* orthorhombic Au5Cu3 in Cmmm: r²SCAN electrons per atom (filled shells, Cu 3d) 9.8, band centre from the Fermi level (filled shells, Cu 3d) -2.40 eV, electrons per atom (filled shells, Au 5d) 9.7, band centre from the Fermi level (filled shells, Au 5d) -4.71 eV